HfZrBa$_{2}$O$_{6}$ (P4/mmm), optimization started from an orthorhombic Pmmm cell
functional: MACE-MPA-0 (machine-learned potential)
formation enthalpy: -3.45 eV atom⁻¹

Al4SeS3 (P3m1)
functional: revPBE+D3(BJ)
formation enthalpy: -0.84 eV atom⁻¹

eta2-AlCu (C2/m), started as P-1
functional: r2SCAN meta-GGA
formation enthalpy: -0.24 eV atom⁻¹
lab value: formation enthalpy = -9.8 kcal/mol (298 K)

ordered Na$_{0.8}$Li$_{0.2}$F (R$\bar{3}$m)
functional: BLYP
remark: doubtful: it includes the strain energy of another functional's geometry
formation enthalpy: -2.88 eV atom⁻¹

Al$_{5}$Co$_{3}$Ru$_{2}$ (P$\bar{6}$m2)
functional: PET-OMat-S (machine-learned potential)
formation enthalpy: 0.05 eV atom⁻¹

PbSnBr6 (P312)
functional: SevenNet-l3i5+D3(BJ) (machine-learned potential)
formation enthalpy: -0.97 eV atom⁻¹

Ca3LaGe8 (P-4m2)
functional: DFT (PBE)
formation enthalpy: -0.47 eV atom⁻¹

ordered Hf$_{0.25}$Zr$_{0.75}$O$_{2}$ (Immm)
functional: TPSS
remark: doubtful: it includes the strain energy of another functional's geometry
formation enthalpy: -3.48 eV atom⁻¹

SnBeCTe (I2$_{1}$2$_{1}$2$_{1}$)
functional: r2SCAN+D3(BJ)
remark: doubtful: it includes the strain energy of another functional's geometry
formation enthalpy: 0.44 eV atom⁻¹

ScRuBi$_{2}$O$_{6}$ (P4/mmm)
functional: r2SCAN meta-GGA
remark: doubtful: it includes the strain energy of another functional's geometry
formation enthalpy: -1.59 eV atom⁻¹

ordered InAs$_{0.5}$P$_{0.5}$ (P$\bar{4}$m2)
functional: WC
formation enthalpy: -0.20 eV atom⁻¹

GaIn$_{4}$PSb$_{4}$ (Cm)
functional: PET-MAD-S 1.6+D3(BJ) (machine-learned potential)
formation enthalpy: -0.21 eV atom⁻¹

TlV2CrF11 (C2/m)
functional: PBE+U
formation enthalpy: -2.85 eV atom⁻¹

Sn$_{3}$GeSi$_{2}$N$_{8}$ (Pm)
functional: SevenNet-0 (machine-learned potential)
formation enthalpy: -0.17 eV atom⁻¹

Al$_{2}$Co$_{2}$Ti$_{3}$ (C2/m)
functional: DFT (PBEsol)
formation enthalpy: -0.35 eV atom⁻¹

Ge$_{5}$Si$_{7}$ (P3m1)
functional: MACE-MPA-0 (machine-learned potential)
formation enthalpy: 0.02 eV atom⁻¹

AlGa$_{3}$In$_{4}$N$_{8}$ (P3m1)
functional: PET-OMat-S (machine-learned potential)
formation enthalpy: -0.27 eV atom⁻¹

Ni$_{3}$Pt$_{3}$GeSi$_{5}$ (Pm)
functional: DFT (PBEsol)
formation enthalpy: -0.53 eV atom⁻¹

Mn2Co (Fmmm)
functional: PET-OMat-S (machine-learned potential)
formation enthalpy: 0.09 eV atom⁻¹

ordered Ti$_{0.5}$Hf$_{0.5}$C (P3m1)
functional: DFT (PBEsol)
formation enthalpy: -0.58 eV atom⁻¹

SnHg$_{2}$S$_{2}$Te (Imm2)
functional: DFT (PBE)
remark: doubtful: it includes the strain energy of another functional's geometry
formation enthalpy: -0.14 eV atom⁻¹

FeInNAs (P3m1)
functional: r2SCAN meta-GGA
formation enthalpy: 0.22 eV atom⁻¹

ordered GaTe0.25Se0.25S0.5 (P3m1, #156)
functional: DFT-LDA
formation enthalpy: -0.56 eV atom⁻¹

Ti$_{2}$TaZrSi$_{4}$ (Cmmm)
functional: PET-OMat-S (machine-learned potential)
formation enthalpy: -0.45 eV atom⁻¹